DFT results

crystal & space group & case & theory & remark & result \\
\hline
amorphous In-Ga-Zn oxide (In:Ga:Zn = 4:2:3) & - & Zn atom (bonded to 4 O; 3.52 Å from the defect) at an O vacancy (charge +2; the missing O was bonded to 1 In, 1 Ga and 2 Zn; nearest metals Zn at 2.1 Å, In at 2.5 Å, Ga at 2.6 Å, Zn at 2.7 Å and Zn at 3.5 Å) & r²SCAN & not checked against measurements; a learned potential made the glass; includes a lasting rearrangement of the glass; without the cell's charged background, about 0.2 eV higher per unit of positive charge; with the core hole its sign may differ & initial-state Zn 1s binding-energy shift (relative to its element's mean in the defect-free film) -0.20 eV; initial-state Zn 1s binding-energy shift (relative to the same atom without the defect) 0.05 eV \\
In-Ga-Zn oxide (amorphous, 1:3:2 metal atomic ratio) & - & O atom (bonded to 1 In, 1 Ga and 1 Zn; 2.70 Å from the defect) at an O vacancy holding two H (charge +2; as one H on metal and a hydroxyl; the missing O was bonded to 1 Ga and 3 Zn; nearest metals Ga at 1.7 Å, Zn at 2.1 Å, Zn at 2.2 Å, Zn at 2.7 Å and Ga at 3.0 Å) & HSE06 on r2SCAN geometries & such values missed their lab check; a learned potential made the glass; includes a lasting rearrangement of the glass & quadrupole coupling C_Q of ¹⁷O 4.60 MHz \\
homoepitaxial Ag adatom on Ag(100) & - & - & transition-state theory on PBEsol with r2SCAN+rVV10's prefactor & the same calculation in r2SCAN+rVV10 missed its lab check on barriers & rate per path of hopping in the easiest direction (25 °C) 740 s⁻¹; rate per path of hopping in the easiest direction (100 °C) 61000 s⁻¹; rate per path of hopping in the easiest direction (250 °C) 9.3e+06 s⁻¹; rate per path of hopping in the easiest direction (400 °C) 1.5e+08 s⁻¹ \\
otherwise clean GaN(11-20) surface & - & reaction NH3(g) + C2H5* → NH2* + C2H6(g) (exchange with a surface group; the molecule's H atom bonds to the surface group's C atom, and the rest of the molecule stays on the surface) at a surface Ga atom, neighbouring N atom carrying H, lateral cell area 1.14 nm² & transition-state theory on ωB97M-V//r2SCAN+rVV10 & not checked against measurements & log10 of the rate of crossing the barrier in s⁻¹ (from the gas at 1 Torr, per free site, 700 °C) -0.8; log10 of the rate of crossing the barrier in s⁻¹ (from the gas at 1 Torr, per free site, 900 °C) -0.2; log10 of the rate of crossing the barrier in s⁻¹ (from the gas at 1 Torr, per free site, 1100 °C) 0.2; log10 of the rate constant of crossing the barrier in s⁻¹ (from the adsorbed state, 700 °C) 3.0; log10 of the rate constant of crossing the barrier in s⁻¹ (from the adsorbed state, 900 °C) 4.6; log10 of the rate constant of crossing the barrier in s⁻¹ (from the adsorbed state, 1100 °C) 5.8 \\
OH-terminated m-HfO$_{2}$(-111) (terminal OH: 2.3 nm⁻², bridging OH: 2.3 nm⁻²) & - & C atom (in C6H16HfN2; bonded to 3 H and C; C-C 1.53 Å) of the adsorbed product of the step O-H* + O-Hf(NEtMe)3* → (O)2Hf(NEtMe)2* + HNEtMe (earlier: Hf(NEtMe)4 binds at O-H and loses NEtMe as HNEtMe), adsorbate coverage of 0.76 per nm² & HSE06 ΔSCF on r2SCAN+rVV10 geometries & its lab check passed, but had no case like this; the product may have lower forms & core-level C 1s binding energy (from the vacuum level of the adsorbate-free surface, calibrated to one measured line) 289.55 eV \\
Cl-for-O substitution in amorphous In-Ga oxide with 2 In to every 1 Ga & - & charge -1, as a chloride ion, with two electrons trapped near it, with Cl bonded to Ga at 2.28 Å, Ga at 2.60 Å, In at 2.99 Å & r²SCAN & a learned potential made the glass; in a larger cell the conduction band may take its electrons & highest harmonic wavenumber of the defect's atoms, with the host held 293 cm-1; Bader charge of that Cl -0.68 e \\
single W atom on freestanding monolayer 1H-MoS$_{2}$ with one Mo and its six coordinating S atoms removed & - & - & r2SCAN+rVV10 & not checked against measurements; the empty opening is metastable; a trap on the path costs more to leave; assumes that the spin changes freely; leaving the opening costs more & barrier to pass through the sheet from where it lands 0.44 eV \\
the gas-phase reaction Co(acac)2 + H2 → CoH(acac) + Hacac & - & acac: acetylacetonato & transition-state theory on ωB97M-V//PBE0-D3(BJ) & not checked against measurements; the saddle lies below the separated products; oxidative addition wasn't searched & log10 of the rate per molecule in s⁻¹ under 100 Pa of the co-reactant (200 °C) -9.4; log10 of the rate per molecule in s⁻¹ under 100 Pa of the co-reactant (300 °C) -6.9; log10 of the rate per molecule in s⁻¹ under 100 Pa of the co-reactant (400 °C) -5.2 \\
Ca-doped monoclinic Hf$_{0.5}$Zr$_{0.5}$O$_{2}$ (P21/c) with Ca on 3.12% of cation sites and charge-compensating vacancies on 1.56% of O sites & - & in-plane lattice fixed to the polar phase's (001) plane at +1% biaxial strain, most stable orientation of this phase, one Zr$_{16}$Hf$_{15}$CaO$_{63}$ special quasirandom structure & r²SCAN & not checked against measurements & energy relative to the polar Pca21 film -44.0 meV per formula unit \\
CH3CC adsorbed on Ru/Si-terminated CsCl-type RuSi(110) & - & - & rev-vdW-DF2 & - & shortest bond from adsorbate C to surface Si 1.80 Å; shortest bond from adsorbate C to surface Ru 2.19 Å; longest C-C bond length within the adsorbate 1.48 Å; C-H bond length within the adsorbate 1.10 Å \\
the gas-phase oxidative addition Ru(dmbd)(CO)2 + H2O → RuH(dmbd)(OH)(CO)2 & - & dmbd: 2,3-dimethylbutadiene & ωB97X-D3(BJ) & a species has a lower, rearranged form & reaction entropy at 298 K and 1 bar -157.7 J/(mol K); zero-point contribution to the reaction enthalpy 4.9 kJ/mol \\
monoclinic (P21/c) HfO2 with Mg on 6.25% of the cation sites and compensating vacancies on 3.12% of the O sites & - & clamped to the polar phase's (111) plane at 0% biaxial strain, in its own lowest orientation, one quasi-random Hf30Mg2O62 cell & r2SCAN+rVV10 & the monoclinic phase is strongly distorted & mean Bader charge of Mg 1.77 e; mean Bader charge of Hf 2.72 e; mean Bader charge of O -1.38 e \\
(110)-oriented silicon in which every top surface atom carries one H atom & - & etch step (*Si)(*SiH)2SiH + MeOH(g) → (*Si)(*SiH)2Si(OCH3) + H2(g) (MeOH replacing H), simulation box with 1.25 nm² in-plane area & HSE06-D3(BJ)//r2SCAN+rVV10 & its k-points omit Γ, so the gap may be too wide & lowest unoccupied level of the slab (after the step, with any gaseous product gone, relative to vacuum) -2.78 eV \\
an N dangling bond (backed by two Si) near the interface of Si3N4 on Si(001) & - & 0.0 Å into the Si from interface 2, total charge +1, reaction: among the atoms of N-H + H in a bond of the channel, a step that breaks Si-H and Si-H and forms Si-Si and N-H & HISS & one path at one site in one model; a more direct path may be much lower; the same calculation in HSE06 missed its lab check & reverse barrier 2.53 eV \\
F_O defect in a-In-Ga-Zn-O with a cation ratio of In:Ga:Zn = 3:1:2 & - & O site originally coordinated by Ga (1.95 Å) and three In (2.08, 2.19, 2.27 Å), E$_{F}$ at the CBM, referenced to ½F$_{2}$ and ½O$_{2}$ & r²SCAN & a learned potential made the glass; not checked against measurements; one site in one model; in a larger cell the conduction band may take its electrons & formation energy (charge -1) 0.07 eV \\
clean cubic TaN(100) in a distorted geometry & - & C atom (bonded to 3 H and Si) of intact adsorbed SiMe2(NMe2)2, adsorbate coverage of 0.65 per nm² & r2SCAN ΔSCF on r2SCAN+rVV10 geometries & its lab check passed, but had no case like this; the thin slab distorts; the surface is metastable, as it has a lower form; partly dissociated, with a bond stretched by over 18%; the slab is probably too thin, so it may be 0.4 eV off; the hole is probably overscreened in this small cell & core-level C 1s binding energy (from the Fermi level, calibrated to one measured line) 285.41 eV \\
clean Mo(110) & - & bis(acetylacetonato)dioxomolybdenum adsorbed on a full inhibitor layer of acetylacetone (enol) (bound by Hacac → C5H7O2* + ½ H2; 3.3 per nm²), lateral cell area 1.54 nm², under 10 Pa of gas & transition-state theory on rev-vdW-DF2//r2SCAN+rVV10 & not checked against measurements; with estimated vibrations & log10 of the equilibrium fractional coverage by the intact molecule, ignoring reactions (250 °C) -8.1 \\
CaAl2Ge2 & P-3m1 & r2SCAN structure & PBEsol + Boltzmann transport with a constant mean free path & not checked against measurements & transverse orbital magnetoresistance Δρ/ρ (averaged over three axes, with field times mean free path at 100 T nm) 3.1 %; transverse orbital magnetoresistance Δρ/ρ (averaged over three axes, with field times mean free path at 1000 T nm) 99 %; longitudinal orbital magnetoresistance Δρ/ρ (averaged over three axes, with field times mean free path at 100 T nm) 1.0 %; longitudinal orbital magnetoresistance Δρ/ρ (averaged over three axes, with field times mean free path at 1000 T nm) 16 % \\
orthorhombic Hf$_{0.5}$Zr$_{0.5}$O$_{2}$ MIM structure (W(001) electrodes, O excess of 6.0 atoms/nm²) & - & W atom (bonded to 1 O at 2.09 Å and 10 W at 2.73 to 3.23 Å; bonded to the added O; 3.1 Å into the electrode from the electrode's outer plane that the polarization points towards) at interstitial O (3.0 Å into the electrode from the electrode's outer plane that the polarization points towards) in a stack & r2SCAN ΔSCF & atoms' shifts narrowly missed their lab check; one small model of the interface; the stack has a lower, rebuilt form & core-level W 4f binding-energy shift (relative to the same atom without the defect) 0.31 eV \\
dried a-SiO$_{2}$ with strained, exposed Si atoms and 1.4 free OH groups per nm² & - & O atom (in C2F3O2; bonded to C) of reacted CF3COOH (split into C2F3O2 (on Si) and H (on O)), adsorbate coverage of 0.69 per nm² & r2SCAN ΔSCF on r2SCAN+rVV10 geometries & its lab check passed, but had no case like this; one small patch, and a learned potential made the glass; the surface is metastable, as it has a lower form; other products may be lower & core-level O 1s binding energy (from the vacuum level of the adsorbate-free surface, calibrated to one measured line) 538.85 eV; core-level O 1s binding-energy shift (relative to the substrate's own line) 0.68 eV; initial-state part of the O 1s shift (relative to the substrate's own line) 0.50 eV; final-state (screening) part of the O 1s shift (relative to the substrate's own line) 0.18 eV \\
amorphous In-Ga-Zn oxide (In:Ga:Zn = 10:1:1) & - & O atom (bonded to 4 In; 2.93 Å from the defect) at interstitial H (charge +1; as a hydroxyl; nearest metals In at 2.5 Å, In at 2.6 Å, In at 2.6 Å, In at 2.9 Å and In at 3.1 Å) & r²SCAN & not checked against measurements; a learned potential made the glass; without the cell's charged background, about 0.2 eV higher per unit of positive charge; with the core hole its sign may differ & initial-state O 1s binding-energy shift (relative to its element's mean in the defect-free film) 0.34 eV; initial-state O 1s binding-energy shift (relative to the same atom without the defect) -0.08 eV \\
clean W(110) & - & reaction [C4H10O3P]* + MoCl5 → Cl* + [C4H10O3P]MoCl4* at a full inhibitor layer of butylphosphonic acid (bound by BuPO3H2 → PC4H10O3* + ½ H2; 5.4 per nm²), less one molecule per cell,, lateral cell area 1.48 nm², under 10 Pa of gas & transition-state theory on optB88-vdW//r2SCAN+rVV10 & not checked against measurements; from a constrained structure, not a true saddle; the reference layer relaxed to a lower form; the top may be a constrained point on the way into the layer; with estimated vibrations & log10 of the reverse rate constant in s⁻¹ (400 °C) 7.7 \\
metathesis reaction GeCl$_{4}$ + SiH(CH$_{3}$)$_{3}$ → GeHCl$_{3}$ + SiCl(CH$_{3}$)$_{3}$ in the gas phase & - & - & r2SCAN-D4//ωB97X-D3(BJ) & not checked against measurements & activation enthalpy at 298 K (from separated reactants, singlet path) 131.0 kJ/mol \\
interstitial H in a-InGaZnO$_{4}$ at a reduced density of 5.24 g/cm³ & - & avg. over sites & HSE06 & a learned potential made the glass; not checked against measurements; some of its traps are shallow in r2SCAN, and may ionise in a larger cell & energy as a hydroxyl beside two trapped electrons less that as a hydride (charge -1) -0.64 eV \\
Cu & Fm-3m & jump of one solute Ni atom into a neighboring Cu vacancy, 2.53 Å jump with fractional vector 0, 0.5, 0.5 & RPBE + a wind-force scattering model & the same calculation in r2SCAN missed its lab check & electron-wind coefficient K, the wind's effective charge times the resistivity (negative if pushed along the electron flow) (current along the jump) -164 μΩ cm \\
Ni_Si at the (112)[1-10] STGB in C11b MoSi$_{2}$ & - & GB solute coverage = 1.22 atoms nm⁻² & LAK + Landauer transport & the same calculation in r2SCAN missed its lab check on pure metals' clean boundaries; may not be converged; sensitive to the cell, as the crystal has few channels & specific resistance added to the clean boundary's 47.4 fΩ m²; specific resistance 63.8 fΩ m²; mean electron reflection probability 88.1 %; Landauer conductance per area 0.01381 ×10¹⁵ S/m² \\
an isolated pair of neutral Mn and Ag atoms & - & lowest electronic state found, head-on collision, by centre-of-mass energy & scalar-relativistic PBE0 & not checked against measurements & distance of closest approach (at 1 eV) 1.980 Å; distance of closest approach (at 3 eV) 1.834 Å; distance of closest approach (at 10 eV) 1.601 Å; distance of closest approach (at 30 eV) 1.348 Å; distance of closest approach (at 100 eV) 1.056 Å; distance of closest approach (at 300 eV) 0.819 Å \\
P-doped amorphous SiO2 (PSG) with eight Si atoms for every P atom (simulation cell Si$_{32}$P$_{4}$O$_{74}$) & - & reaction P-O + H2 → P-H + H-O of one molecule with one P-O bond, at a representative 1.55 Å P–O bond, attacked P coordinated by 4 O, leaving O by 1 P and 1 Si, P–O–Si angle 145° & r2SCAN+rVV10 & not checked against measurements; the glass is a bond-switching model & energy of the molecule beside the bond before it reacts (relative to the free gas and the empty glass) 0.16 eV \\
dissociation of adsorbed CHOH into adsorbed COH and H on the Al/Sc-terminated Al$_{3}$Sc(111) surface & - & - & rev-vdW-DF2 & not checked against measurements & reaction energy (each species adsorbed separately) 0.55 eV \\
Er-doped monoclinic HfO$_{2}$ (P21/c) with Er on 6.25% of cation sites and charge-compensating vacancies on 1.56% of O sites & - & in-plane lattice fixed to the polar phase's (111) plane at 0% biaxial strain, most stable orientation of this phase, one Hf$_{30}$Er$_{2}$O$_{63}$ special quasirandom structure & r2SCAN+rVV10 & the monoclinic phase is strongly distorted & density 9.887 g/cm³; effective polar phonon frequency 277 cm-1 \\
interstitial H near the interface of amorphous Al2O3 on amorphous InGa3Zn2O8 & - & 2.4 Å into the amorphous Al2O3 from interface 2, bonded to 1 O at charge +1, bonded to 2 Al at charge -1 & TASK & one site in one model; the same calculation in HSE06 missed its lab check & effective correlation energy U (charge 0) -3.63 eV \\
4H-SiC & - & Ni$_{\mathrm{Si}}$, 4H polytype, charge -1, spin 3/2, on the hexagonal site of Si, about C3v symmetry, nucleus: Ni with 4 C at 1.97 to 1.99 Å, part of the defect and with the most spin & PBEsol on HSE06 geometries & transition-metal guests' couplings missed their lab check; the orbital term is left out, and may be large & axial ⁶¹Ni hyperfine coupling b (A∥ = a + 2b) 0.36 MHz \\